DFT results

Task: estimate the HSE06 on r2SCAN geometries result for an O atom (of a hydroxyl; neighbours Zn at 2.09 Å (which has 4 O), Zn at 2.11 Å (4 O), In at 2.26 Å (6 O); H at 0.975 Å; 0.98 Å from the defect) at interstitial H (charge +1; as a hydroxyl; nearest metals Zn at 2.4 Å, In at 2.5 Å, Zn at 2.6 Å, Ga at 3.3 Å and Ga at 3.7 Å) in amorphous InGaZnO4 of low density (4.75 g/cm³) (remark: such values missed their lab check; a learned potential made the glass).
Answer: nuclear quadrupole coupling constant C_Q of ¹⁷O -5.21 MHz and EFG asymmetry parameter η 0.45